Task: estimate the r2SCAN with semicore states result for an In atom (bonded to 4 O at 2.05 to 2.11 Å) in amorphous InGaZnO4 of low density (5.53 g/cm³) (defect-free, quenched sample 3) (remark: such values missed their lab check, which had only other elements; a learned potential made the glass).
Answer: quadrupole coupling C_Q of ¹¹⁵In -155 MHz